Computed values

Within GGA-PBEsol, Ni3Cu3Pt2Co4 (Pmc21) (superlattice, 2/2 stacking) is found to have a density of 11.87 g/cm³, a mean distance to the nearest neighbour of 2.446 Å, a lattice constant a of 4.115 Å, a lattice constant b of 5.169 Å, a lattice constant c of 13.05 Å and a mean distance from Ni to its 12 nearest neighbours of 2.530 Å. NiCuU2P4 (P-4m2) (superlattice, 1/1 stacking) was studied in HISS, where its magnetic moment equals 0.5 μB per atom. LaCoPt (Imma) was studied in PBEsol+DMFT, where its calculated band gap equals 0.0 eV. Ag2InGaO4 (P2/c) (2 + 2 superlattice) was studied in mBEEF (remark: doubtful), where its hole mass (harmonic mean over directions) equals 0.793 m_e. AgCuC4N6 (Amm2) (superlattice, 2/2 stacking) was studied in EV93 (remark: doubtful), where its hole mass (harmonic mean over directions) equals 5.032 m_e. Within BLYP+U, ordered BaMo0.5W0.5O4 (I-4) (superlattice, 1/1 stacking) (remark: doubtful) is found to have an electron effective mass of 1.84 electron masses. Within GGA-PBEsol, IrAgBa2S4 (Amm2) (superlattice, 2/2 stacking) is found to have an elastic Debye temperature of 217.4 K. Within r2SCAN+D4, a freestanding sheet of lutetium oxybromide (bilayer, 180° twist, Br on top of O) is found to have an ionization energy of 7.4 eV. NbZrC (P3m1) (superlattice, 1/1 stacking) was studied in PBEsol+SOC, where its density of states within about 0.4 eV of the Fermi level equals 0.811 states/eV per atom. Cs2SnGeCl2Br4 (Cm) (1 + 1 superlattice) was studied in GGA-PBEsol, where its electron effective mass equals 0.12 electron masses. Y2Cr2In (Cmmm) was studied in GGA-PBEsol, where its volume equals 21 Å³ per atom. cesium tetrachloroaurate(III) (C2/c) was studied in HSE06, where its formation energy equals -1.0 eV per atom.